[r2SCAN meta-GGA] Zr₃Co₂CuAl₃ (P6̄2m, #189): Bader partial charge averaged over Zr sites = 1.41 e, Bader partial charge averaged over Co sites = -1.77 e, Bader partial charge averaged over Cu sites = -2.57 e, Bader partial charge averaged over Al sites = 0.63 e
[r2SCAN meta-GGA] Sr₂CuO₄ (I4/mmm, #139): Sr 4d contribution to N(E_F) in states per eV per Sr atom = 0.011, Cu 3d contribution to N(E_F) in states per eV per Cu atom = 0.25, O 2p contribution to N(E_F) in states per eV per O atom = 0.23
[r2SCAN meta-GGA] Mo₃Fe (Cmmm, #65): σ_abs/V for a small spherical nanoparticle in water at λ = 400–700 nm = 9.6 μm²/μm³, σ_abs/V for a small spherical nanoparticle in water at λ = 700–1350 nm = 3.5 μm²/μm³
[r²SCAN+U+rVV10] CsCd₂VCl₈ (P1̄, #2): magnetic moment = 0.00 μB/atom